r²SCAN+rVV10 predicts that the etch step SF4(g) → F (on 1 Si) + SF3 (on 2 N), with the surface's N-Si and N-Si parted (SF4 breaking its S-F bond) on unpassivated β-Si<sub>3</sub>N<sub>4</sub> (10-10) surface (simulation box with 1.32 nm² in-plane area) has an E<sub>HOMO</sub> (slab, before reaction, vs. vacuum) of -5.13 eV, a position of the slab's lowest empty level prior to reaction, with the vacuum level set to zero of -3.27 eV and a change Δp in the outward component of the cell's electric dipole moment from the starting surface to the final state with products adsorbed of -0.18 e Å. ωB97X-D3(BJ) predicts that TiF<sub>4</sub> + Zn(C<sub>2</sub>H<sub>5</sub>)<sub>2</sub> → Ti(C<sub>2</sub>H<sub>5</sub>)F<sub>3</sub> + Zn(C<sub>2</sub>H<sub>5</sub>)F (gas-phase ligand exchange) has a ΔS of reaction at 1 bar and 298 K of 20.0 J/(mol K) and a ZPE contribution to the enthalpy of reaction of -1.6 kJ/mol. r²SCAN+rVV10 with HSE06 band edges predicts that a Pd-on-Mo substitution in molybdenite (molybdenum disulfide) [#194] (remark: less sure for a partly filled d or f shell) has an ε(1+/0) − E<sub>v</sub> of 0.14 eV and an E<sub>c</sub> − ε(1+/0) of 1.34 eV. r²SCAN-D4//ωB97X-D3(BJ) predicts that the electron-induced loss of a singly charged fluorine cation from gas-phase GeF<sub>2</sub>Br leaving neutral GeFBr and 2 free electrons (remark: not checked against measurements) has a thermochemical threshold E<sub>th</sub>(0 K) of 20.82 eV. transition-state theory on optB88-vdW//r²SCAN+rVV10 predicts that MoO2Cl2 adsorbed on a full inhibitor layer of (dimethylamino)trimethylsilane (bound by SiMe3(NMe2) + H* → SiC3H9* + C2H7N; 3.0 per nm²), less one molecule per cell, on hydroxylated m-ZrO<sub>2</sub>(-111) with 4.5 bridging OH/nm² (1.33 nm² of surface per supercell) (remark: not checked against measurements; with estimated vibrations) has an activation energy of non-dissociative desorption at 400 °C (Arrhenius) of 1.86 eV, a lg(k<sub>des</sub>/s⁻¹), molecular desorption, T = 250 °C of 0.7, a lg(k<sub>des</sub>/s⁻¹), molecular desorption, T = 400 °C of 4.7 and a lg(k<sub>des</sub>/s⁻¹), molecular desorption, T = 550 °C of 7.2. HSE06 on r²SCAN geometries gives an In atom (neighbours O at 2.10, 2.14, 2.16, 2.16, 2.17 and 2.34 Å; nearest metal Ga at 2.95 Å; 4.62 Å from the defect) at an O vacancy (charge +1; the missing O was bonded to 3 Ga; nearest metals Ga at 1.5 Å, Ga at 2.4 Å, Ga at 2.7 Å, Ga at 2.8 Å and Ga at 3.1 Å) in amorphous In-Ga-O with In:Ga = 1:5 (remark: not checked against measurements; a learned potential made the glass; it may ionize in a larger cell; this method's Ga and In couplings were 30 to 70% too small in two measured radicals; the isotropic part lacks core polarization; this form is never the stable one in HSE06) a ¹¹⁵In Fermi contact hyperfine coupling of 317 MHz, an A<sub>min</sub>(¹¹⁵In) (hyperfine principal value of smallest magnitude) of 312 MHz, a ¹¹⁵In hyperfine interaction along the principal axis of second-strongest coupling of 312 MHz and a ¹¹⁵In hyperfine coupling tensor principal component (largest in magnitude) of 327 MHz. RPBE//rev-vdW-DF2 predicts that acac ligand loss from Al(N(CH<sub>3</sub>)<sub>2</sub>)2(acac)* to give Al(N(CH<sub>3</sub>)<sub>2</sub>)2* and acac* on the Al/Rh termination of RhAl(110) (acac: acetylacetonate) (remark: this method puts whole depositions too far uphill) has a ΔE<sub>rxn</sub> (species adsorbed separately) of 0.09 eV. r²SCAN-D4//ωB97X-D3(BJ) predicts that the gas-phase reaction CH3C(O)OH + cyclo[OSiH2OSiH2OSiH2OSiH2] → CH3C(O)OSiH2OSiH2OSiH2OSiH2OH (second reactant: a molecular model of a siloxane ring of four Si; surface modeled: silica) (remark: not checked against measurements) has an enthalpy of the singlet transition state relative to the separated reactants at 298 K of 37.0 kJ/mol. GGA-PBEsol predicts that Bi solute substituting for W at the 71° mixed dislocation with Burgers vector 1/2⟨111⟩ in W (tungsten) [#229] (b = 1/2⟨111⟩, ξ ∥ ⟨111⟩, (110) glide plane, defect repeated periodically every 8.2 Å along the line) has a distance between Bi and its closest neighboring atom in the bulk of 2.8 angstrom and a Löwdin charge of Bi in the bulk of 0.06 e. r²SCAN+rVV10 gives the reaction ZnEt2 → C4H9Zn* + H* (by C-H scission; ZnEt2 = diethylzinc) at a full inhibitor layer of (dimethylamino)trimethylsilane (bound by SiMe3(NMe2) → SiC5H14N* + ½ H2; 2.0 per nm²) on clean (110) facet of Mo (1.54 nm² of surface per supercell) (remark: an unconfirmed saddle; the inhibitors move aside, over an unknown barrier) a C–H distance between the reacting atoms in the transition state of 1.56 angstrom, a H–Mo distance between the reacting atoms in the transition state of 1.90 angstrom and a C–Mo distance between the reacting atoms in the transition state of 2.19 angstrom. r²SCAN-D4//ωB97X-D3(BJ) gives the gas-phase dissociation SrCp2 → SrCp + Cp (remark: not checked against measurements) a bond dissociation energy (BDE) at 0 K of 3.69 eV. r²SCAN+rVV10 gives one V atom on free-standing monolayer 1T-SnS2 with two S vacancies, one in each face and as close as they can be (where it lands) a net Bader charge of V of 1.31 e, a V magnetic moment (Hirshfeld) of 1.94 μ_B, a net spin moment of 1 μ_B, a nearest-neighbour V–S distance of 2.29 angstrom and a nearest-neighbour V–Sn distance of 2.90 angstrom.